DFT (PBEsol) run on orthorhombic CuHfTiSb3 (#25) finished: formation energy = -0.4 eV/atom
EAM (force field) run on TaW (Cmmm), -1.5% uniaxial strain along [010] finished: energy relative to the unstrained cell = 3.412 meV/atom, uniaxial stress, positive in tension = -4.315 GPa
GW (G0W0 from PBE) run on monoclinic YGa3N4 (#6), on the lattice of InGa3N4 finished: computed band gap = 2.3 eV
rSCAN run on monoclinic NbPt2Se4Te2 (#12) (remark: doubtful: it includes the strain energy of another functional's geometry) finished: formation energy = -0.4 eV/atom
MS2 run on tetragonal AgIn (#123), +3% biaxial strain in the (110) plane finished: density of states within about 0.2 eV of the Fermi level = 0.347 states/eV per atom, mean Fermi velocity = 11.78 10⁵ m/s
MACE-MPA-0 (machine-learned potential) run on rhombohedral Ti3TaCo12 (#166) (remark: without LO-TO splitting) finished: highest zone-center phonon frequency = 278 cm-1
DFT (r2SCAN) run on cubic InTiO3 (#221) finished: lowest optical phonon at the zone centre (negative if imaginary) = -186.3 cm⁻¹
MACE-MPA-0 (machine-learned potential) run on orthorhombic Ga3PSb2 (#20) finished: volume = 26 Å³/atom
DFT (PBEsol) run on orthorhombic NiCo2B (#62), +0.75% biaxial strain in the (001) plane finished: longest distance from Ni to its first shell of neighbours = 2.035 Å, strain normal to the (001) plane = -0.823 %
PET-OMat-S+D3(BJ) (machine-learned potential) run on Ga4TeSe3 (P3m1), +0.75% shear strain between [1-100] and [0001] finished: energy relative to the unstrained cell = 0.038 meV/atom, shear stress = 0.065 GPa
WC run on trigonal YIn2N3 (#164) finished: formation energy = -0.5 eV/atom
DFT (PBE) run on L12 TiPd3 finished: shear modulus (Hill average) = 89.29 GPa, Young's modulus (Hill average) = 229.9 GPa, elastic constant C11 = 266.7 GPa, elastic constant C12 = 137.1 GPa, elastic constant C44 = 110.7 GPa, Drude plasma energy (mean over directions) = 2.572 eV
DFT (PBEsol) run on monoclinic Ca4Se3Te (#8) (remark: doubtful) finished: hole mass (harmonic mean over directions) = 1.961 m_e
SCAN run on tetragonal TiMo3Co8 (#115), +2% biaxial strain in the (001) plane finished: net magnetic moment = 1.2 μB/atom
r2SCAN+rVV10 run on orthorhombic La3FeAl2O9 (#65) finished: computed band gap = 0.0 eV
DFT (r2SCAN) run on ZrS2 (P-3m1) finished: computed smallest direct gap = 1.760 eV